Calculated properties

We ran DFT-PBEsol on Li2NbBiO6 [R3] and found that its calculated energy gap is 1.55 eV.
When cubic sodium copper oxide NaCuO [F4̄3m, no. 216] is calculated with SevenNet-0 (machine-learned potential) (remark: without LO-TO splitting), the highest-frequency Γ mode without LO–TO splitting is 296 cm^-1.
When hexagonal scandium indium gallium oxide Sc₂InGaO₆ [P6̄m2, no. 187] is calculated with SevenNet-l3i5 (machine-learned potential) (remark: without LO-TO splitting), the highest-frequency Γ mode without LO–TO splitting is 677 cm^-1.
When a nanosheet of BiSbSe₂Te is calculated with DFT-PBEsol, the ionization potential is 5.60 eV.
We ran PW91 on tetragonal Rb₃SbSe₄ [I4̄2m, no. 121] and found that its calculated energy gap is 1.44 eV.
We ran PBE+U on monoclinic vanadium cobalt silver oxide V₄Co₃AgO₁₂ [C2/m, no. 12] and found that its unit-cell parameter a is 10.35 Å, its unit-cell edge length b is 7.574 Å, its length of lattice vector c is 7.325 Å and its β (conventional cell) is 134.2 degrees.
We ran DFT (r2SCAN) on tetragonal barium calcium hafnium oxide BaCaHf₂O₆ [P4/mmm, no. 123] and found that its CBM effective mass is 0.50 m₀.
When monoclinic In₂Al₃N₃Sb₂ [Cm, no. 8] is calculated with PET-OMAD-S (machine-learned potential), the B_0 is 90 GPa.
We ran PBE+D3(BJ) on tetragonal CdLi₂SiS₄ [I4̄, no. 82] and found that its average volume per atom is 20.1 Å³ per atom.
When trigonal Pb₂CGe [P3m1, no. 156] is calculated with DFT-PBE, the ρ is 7.985 g/cc, the average nearest-neighbor distance is 2.455 Å, the unit-cell parameter a is 4.105 Å, the length of lattice vector c is 7.113 Å and the average first-shell bond length around the Pb site is 2.425 Å.
When orthorhombic Al₂PAs [Pmn2₁, no. 31] is calculated with revPBE+D3(BJ), the direction-averaged hole mass m_h (harmonic mean) is 0.351 m₀.
When zinc-blende SiGe (uniaxial [111] strain of -2%) is calculated with optB86b-vdW, the calculated minimum direct band gap is 1.436 eV.